Simulation summary

Compound, Space group, Case, Method, Remark, Result
antipolar Pbca phase of ZrO2 with La substituted on 6.25% of the cation sites and 1.56% of the O sites vacant for charge compensation, -, "stress-free, one quasi-random Zr30La2O63 cell", DFT-r2SCAN, not checked against measurements, energy relative to the polar Pca21 phase -2.4 meV per formula unit
pair of neutral Ag and Os atoms in vacuum, -, "lowest electronic state found, head-on collision, by centre-of-mass energy", scalar-relativistic r2SCAN, not checked against measurements, distance of closest approach (at 300 eV) 0.969 Å; distance of closest approach (at 1000 eV) 0.736 Å; distance of closest approach (at 3000 eV) 0.542 Å
gas-phase reaction CHF3 → CF3 + H, -, -, PBE0-D3(BJ), not checked against measurements, reaction enthalpy at 298 K 425.0 kJ/mol; reaction entropy at 298 K and 1 bar 120 J/(mol K)
InGaZnO4 (amorphous), -, "Ga atom (neighbours O at 1.80, 1.85 and 1.90 Å; H at 1.60 Å; nearest metal In at 2.95 Å; 1.6 Å from the defect) at an O vacancy holding one H (charge -1; as H on metal; the missing O was bonded to 2 In and 1 Ga; nearest metals Ga at 2.1 Å, Ga at 2.3 Å, In at 2.6 Å, In at 2.8 Å and In at 3.5 Å)", HSE06 on r2SCAN geometries, "such values missed their lab check; a learned potential made the glass; it may ionize in a larger cell; metals trap two of the electrons, and in HSE06 such forms are almost never as stable as charge +1", quadrupole coupling C_Q of ⁷¹Ga 22.2 MHz; field-gradient asymmetry η 0.89
elemental tantalum, "Im-3m, no. 229", "unsupported 0.23-nm-thick nanosheet with (110) faces, made, 1 atomic layer, 300 K, current along [1-1-1]", RPBE on rescaled r2SCAN geometries, not checked against measurements, ballistic conductance per width (Fermi level shifted by -0.2 eV) 7.26 G₀/nm; ballistic conductance per width (Fermi level shifted by -0.1 eV) 7.09 G₀/nm; ballistic conductance per width (Fermi level shifted by +0.1 eV) 7.39 G₀/nm; ballistic conductance per width (Fermi level shifted by +0.2 eV) 7.72 G₀/nm
aqueous-phase silicon–nitrogen bond hydrolysis assisted by NH3 in silicon nitride modeled as the Si(OH)3-NHSiH3 cluster, -, "3 further explicit waters, etchant at 1 mol/L, associative path", ωB97M-V/C-PCM//B3LYP-D4, this method missed its lab check, Gibbs energy of the product complex relative to the separated reactants (25 °C) -5.7 kJ/mol
hcp Ru(0001) – CsCl-type ScAl(110) heterointerface, -, "listed from the bottom up, matched at 10:4 surface cells, strained by up to 0.9%, each crystal's close-packed rows turned from the last one's by 6°", RPBE, the same calculation in r2SCAN missed its lab check; an idealized interface, work of adhesion (between the lower Ru and the upper ScAl) 3.50 J/m²
pair of neutral Cu and Rb atoms in vacuum, -, "lowest electronic state found, relative to the separate atoms", scalar-relativistic MP2, not checked against measurements, interaction energy (2.4 Å apart) -0.890 eV
a single Ru adatom on W(110) with Pt in a quarter of its top layer, -, -, DFT-PBEsol, the same calculation in r2SCAN+rVV10 missed its lab check on metal adatoms; the added element's arrangement is assumed, adsorption energy from the free atom (negative if bound) -7.459 eV
an SnS-type monolayer of SnTe, -, "at -4% biaxial strain, relaxed from a polar start", r2SCAN+rVV10, not checked against measurements; it has no polar well, shortest Sn-Te distance (Sn with 5 neighbors) 2.92 Å; longest Sn-Te distance (Sn with 5 neighbors) 3.10 Å
α-Al2O3, R-3c, "Zr migration by the interstitial mechanism, path: the lowest for long-range travel along one line, charge +2", DFT-r2SCAN, a rival form or path lies close; not checked against measurements, migration barrier at a hydrostatic volume change of -1.5% 2.892 eV; migration barrier at a hydrostatic volume change of +1.5% 2.804 eV; migration barrier at -2% biaxial strain in the (001) plane 2.911 eV; migration barrier at +2% biaxial strain in the (001) plane 2.656 eV; migration barrier at -1% strain under uniaxial stress along [100] in the most favourable orientation 2.839 eV; migration barrier at +1% strain under uniaxial stress along [100] in the most favourable orientation 2.776 eV
rock-salt GaN doped with 45.8 at.% Sc (cation basis), -, "stress-free, one quasi-random Ga26Sc22N48 cell", r2SCAN+rVV10, -, volume per cation site 20.60 Å³
reaction Rh(C2H4)(Cp)* → Rh(Cp)* + C2H4* on Rh(211), -, -, rev-vdW-DF2, this method puts whole depositions too far uphill, reaction energy (each species adsorbed separately) -0.78 eV
the gas-phase dissociative ionization e⁻ + MnS → Mn + S⁺ + 2 e⁻, -, -, PBE0-D3(BJ)//ωB97X-D3(BJ), not checked against measurements, thermochemical threshold energy at 0 K 13.62 eV
Zr5AlSn3, "P63/mcm, no. 193", r2SCAN structure, LAK, -, "product ρλ of resistivity and mean free path (constant mean free path, along a) 36.1 ×10⁻¹⁶ Ω m²; product ρλ of resistivity and mean free path (constant mean free path, along c) 12.1 ×10⁻¹⁶ Ω m²; product ρλ of resistivity and mean free path (constant mean free path, from the conductivity's mean over directions) 21.7 ×10⁻¹⁶ Ω m²"
an O vacancy with added 2 H near the interface of Al2O3 on Si(001), -, "0.2 Å into the amorphous Al2O3 from interface 1, the upper (001) face of Si against Al2O3", DFT-r2SCAN, one site in one model; not checked against measurements, binding energy (positive if bound) relative to 2 separate atoms of interstitial H 6.4 Å into the amorphous Al2O3 (Fermi level at the VBM of Si) 0.25 eV; binding energy (positive if bound) relative to 2 separate atoms of interstitial H 6.4 Å into the amorphous Al2O3 (Fermi level at mid-gap of Si) 1.01 eV; binding energy (positive if bound) relative to 2 separate atoms of interstitial H 6.4 Å into the amorphous Al2O3 (Fermi level at the CBM of Si) 1.38 eV
(101)-oriented α-cristobalite SiO2 with a single-silanol surface concentration of 4.9 × 10¹⁴ cm⁻², -, "O atom (in Cl3H3HfO4Ta; bonded to H and Ta) of the adsorbed product of the step Ta-O-H* + HfCl4 → Ta-O-HfCl3* + HCl (earlier: TaCl5 binds at O-H and loses Cl as HCl, then H2O replaces the grafted group's Cl with OH, releasing HCl (four times)), coverage 0.61 per nm²", PBEsol ΔSCF on r2SCAN+rVV10 geometries, "its lab check passed, but had no case like this; the product may have lower forms", "core-level O 1s binding energy (from the vacuum level of the adsorbate-free surface, calibrated to one measured line) 538.48 eV; core-level O 1s binding-energy shift (relative to the substrate's own line) 0.54 eV"
TaO(NH2)2(g) dissociating to TaO(NH2)(g) and NH2(g), -, -, CCSD(T)//ωB97X-D3(BJ), not checked against measurements, bond dissociation energy at 0 K 4.50 eV
gas-phase reaction SiF2(CH3)2 → SiF2CH3 + CH3, -, -, a collision-limit estimate on CCSD(T)//PBE0-D3(BJ) with Lindemann falloff, not checked against measurements, "log10 of an upper bound on the rate constant in s⁻¹ (300 °C, in 100 Pa of N2) -18.4"
a (110) superlattice of rutile TiO2 and ZrO2, -, "2 and 2 cation planes in turn, stress-free, space group P-1, the ideal rutile cell's axes a ≤ b", PBEsol on r2SCAN+rVV10 geometries, this method missed its lab check, optical permittivity along a 5.54; optical permittivity along b 5.51; optical permittivity along c 6.45
the reaction CHCHCHCCCHO* → CHCHCHCCCO* + H* on Ru(10-11), -, -, r2SCAN+rVV10//rev-vdW-DF2, not checked against measurements, reaction energy (each species adsorbed separately) 0.01 eV
gas-phase reaction ZrCl3(OSiH3) → ZrCl2(OSiH3) + Cl, -, -, ωB97M-V//PBE0-D3(BJ), not checked against measurements, bond dissociation enthalpy at 298 K 483.6 kJ/mol; Gibbs energy of reaction at 298 K and 1 bar 436 kJ/mol; Gibbs energy of reaction at 500 K and 1 bar 404 kJ/mol; Gibbs energy of reaction at 700 K and 1 bar 372 kJ/mol
adsorbate-free AlAs(110), -, "reaction InCl(g) → InCl* (adsorption of a growth species), 1.36 nm² cell", HSE06-D3(BJ)//r2SCAN+rVV10, "its k-points omit Γ, so the gap may be too wide", "theoretical gap of the thin slab with its surface states (before adsorption) 2.20 eV; highest occupied level of the slab (before adsorption, relative to vacuum) -6.00 eV; lowest unoccupied level of the slab (before adsorption, relative to vacuum) -3.80 eV; theoretical gap of the thin slab with its surface states (with the molecule adsorbed) 2.16 eV; highest occupied level of the slab (with the molecule adsorbed, relative to vacuum) -5.77 eV; lowest unoccupied level of the slab (with the molecule adsorbed, relative to vacuum) -3.61 eV"
LiCu2Si, "Fm-3m, no. 225", r2SCAN structure, HSE06 + Boltzmann transport with a constant mean free path, not checked against measurements, "transverse orbital magnetoresistance Δρ/ρ (averaged over three axes, with field times mean free path at 100 T nm) 0.72 %; transverse orbital magnetoresistance Δρ/ρ (averaged over three axes, with field times mean free path at 1000 T nm) 18 %; longitudinal orbital magnetoresistance Δρ/ρ (averaged over three axes, with field times mean free path at 100 T nm) 0.31 %; longitudinal orbital magnetoresistance Δρ/ρ (averaged over three axes, with field times mean free path at 1000 T nm) 13 %"
the gas-phase dissociative ionization e⁻ + RuOCl2 → RuOCl + Cl⁺ + 2 e⁻, -, -, CCSD(T)//ωB97X-D3(BJ), not checked against measurements; some of this molecule's thresholds have a large triples correction; a ground state's spin is unsure; spin-contaminated, thermochemical threshold energy at 0 K 16.51 eV
tailed-C7 adsorbed on Ir(211), -, tailed-C7: a ring of six bare carbon atoms with a seventh on it, rev-vdW-DF2, this method missed its lab check, formation energy (against CH4(g) and H2(g)) 11.51 eV
CO adsorbed on Al-terminated RuAl(100) precovered with 5.6 I per nm², -, 1.07 nm² cell, optB88-vdW//rev-vdW-DF2, the same calculation in rev-vdW-DF2 missed its lab check on clean surfaces; the surface itself rearranges, adsorption energy (negative if bound) -1.02 eV; change in adsorption energy from the clean surface (positive if weaker) -0.15 eV
gaseous AlCpH2⁺, -, "doublet, cation of: (cyclopentadienyl)dihydridoaluminium", ωB97X-D3(BJ), -, zero-point energy 2.614 eV
amorphous In-Ga-Zn oxide (In:Ga:Zn = 3:1:1), -, "O atom (bonded to 2 In and 1 Ga at 1.83 to 2.19 Å), defect-free, quenched sample 4", r2SCAN with semicore states, such values missed their lab check; a learned potential made the glass, quadrupole coupling C_Q of ¹⁷O 5.52 MHz
clean Cu(111) surface, -, "O atom (in CO; bonded to C) of reacted COS (split into CO (on Cu) and S (on Cu)), coverage 1.14 per nm²", r2SCAN+rVV10, other products may be lower, bond length O-C 1.16 Å; height above the adsorbate-free surface's top heavy atom 2.6 Å
4H-carborundum, -, "Rh_{Si}, in its lowest form at each charge", DD-r2SCAN, not checked against measurements, "relaxation volume (charge +1, Fermi level at the valence band top) 4.2 Å³; relaxation volume (charge +1, Fermi level at the conduction band bottom) 4.7 Å³; slope of the formation energy with tensile biaxial strain in the (001) plane (charge +1, Fermi level at the valence band top) -144 meV/%; slope of the formation energy with tensile strain under uniaxial stress along [100] (charge +1, Fermi level at the valence band top) -57 meV/%"
interstitial H in a TaN(001)/a-HfO2/TaN(001) stack with an excess of 4.8 O per nm², -, "1.8 Å from the electrode's outer plane at interface 1, 8.0×10¹³ per cm²", LAK, one site in one model, number of Bader electrons that the electrode gains from the defect -0.43; Bader charge of the H atom -0.49 e